DFT results

Ni<sub>3</sub>AuSi<sub>6</sub> in R-3m, No. 166 by r2SCAN → elastic constant (C11) 276 GPa, elastic constant (C12) 138 GPa, elastic constant (C13) 75.7 GPa, elastic constant (C33) 353 GPa, elastic constant (C44) 41.0 GPa, elastic constant (C14) -1.6 GPa
NiIn<sub>4</sub> in Im-3m, No. 229 by r2SCAN → elastic constant (C11) 122 GPa, elastic constant (C12) 39.7 GPa, elastic constant (C44) 20.6 GPa
Ti2Pd4Zn3 in C2/m by r2SCAN → elastic constant (C46) 17.3 GPa
TaRuAu in I4mm, No. 107 by r2SCAN → elastic constant (C11) 298 GPa, elastic constant (C12) 247 GPa, elastic constant (C13) 168 GPa, elastic constant (C33) 280 GPa, elastic constant (C44) 107 GPa, elastic constant (C66) 160 GPa
Cs<sub>2</sub>LiLa(BO<sub>3</sub>)<sub>2</sub> in Pbcm, No. 57 by r2SCAN → elastic constant (C11) 84.4 GPa, elastic constant (C12) 32.8 GPa, elastic constant (C13) 38.9 GPa, elastic constant (C22) 94.8 GPa, elastic constant (C23) 34.4 GPa, elastic constant (C33) 111 GPa
MgMoO<sub>4</sub>·H<sub>2</sub>O in P-1, No. 2 by r2SCAN → elastic constant (C11) 92.0 GPa, elastic constant (C12) 40.7 GPa, elastic constant (C13) 16.3 GPa, elastic constant (C22) 122 GPa, elastic constant (C23) 36.9 GPa, elastic constant (C33) 104 GPa
Y<sub>5</sub>Ru in C2/m, No. 12 by r2SCAN → elastic constant (C46) -5.0 GPa
Ca2RhPtGe4 in Amm2 by r2SCAN → elastic constant (C44) 26.3 GPa, elastic constant (C55) 27.0 GPa, elastic constant (C66) 62.4 GPa
pseudobrookite-type CoTi<sub>2</sub>O<sub>5</sub> by r²SCAN+U → elastic constant (C44) 69.6 GPa, elastic constant (C55) 69.3 GPa, elastic constant (C66) 53.2 GPa
BiCu3Mn4O12 in Im-3 by r²SCAN+U → elastic constant (C11) 344 GPa, elastic constant (C12) 149 GPa, elastic constant (C44) 107 GPa
MgMoO4 in P2/c by r2SCAN → elastic constant (C44) 32.2 GPa, elastic constant (C55) 32.0 GPa, elastic constant (C66) 69.9 GPa, elastic constant (C15) -1.3 GPa, elastic constant (C25) -1.5 GPa, elastic constant (C35) 19.9 GPa
Y<sub>6</sub>Sb<sub>2</sub>Te<sub>3</sub>Se in C2/m, No. 12 by r²SCAN+rVV10 → elastic constant (C44) 72.9 GPa, elastic constant (C55) 31.4 GPa, elastic constant (C66) 25.3 GPa, elastic constant (C15) 20.3 GPa, elastic constant (C25) -10.7 GPa, elastic constant (C35) -8.7 GPa